Q: What does DFT (PBEsol) give for NbTaO5 (Pm)?
A: The shortest distance from Nb to its first shell of neighbours is 1.871 Å and the longest distance from Nb to its first shell of neighbours is 2.241 Å.